Simulation summary

Formula & Case & Method & Remark & Core-level C 1s binding-energy shift (relative to C bonded to H and 2 O in gaseous HCOOH) [eV] \\
\hline
(101) face of alpha-cristobalite SiO$_{2}$ carrying 4.9 hydroxyls per square nanometre as single silanols & C atom (in a molecule with no bond to the surface; bonded to H and 2 O) of intact adsorbed HCOOH, coverage 0.61 per nm² & PBEsol ΔSCF on r²SCAN+rVV10 geometries & not checked against measurements; less sure, as electrons probably drifted into a level that the hole pulls down & -0.26 \\